First-principles data

- 4H-SiC (space group P6_3mc, no. 186), point defect Y_Si, 4H polytype, charge 0, spin 1/2, on the quasi-cubic site of Si, about Cs symmetry, nucleus: C with 3 Si at 1.85 to 1.88 Å and 1 Y at 2.23 Å, with the most spin: DD-PBE0 on HSE06 geometries isotropic ¹³C hyperfine coupling a 59.9 MHz, axial ¹³C hyperfine coupling b (A∥ = a + 2b) 49.6 MHz, net spin on the atom (in its Voronoi cell) 0.516 electrons
- C (space group Fd-3m, no. 227), point defect Ti_C, charge -1, spin 1/2, about D2d symmetry, nucleus: C with 4 C at 1.54 Å, 4.36 Å from the atom with the most spin, mean of 8 alike: PBEsol on HSE06 geometries isotropic ¹³C hyperfine coupling a 4.01 MHz, axial ¹³C hyperfine coupling b (A∥ = a + 2b) 0.30 MHz, net spin on the atom (in its Voronoi cell) 0.002 electrons